Calculated properties

crystal  symmetry  functional  remark  E_mix (ref. RbVN2 and CsVN2, both Fd-3m) [meV/atom]
CsRbV2N4  F-43m  N12-SX  doubtful: the cell and its end members may not have kept one structure  -2.698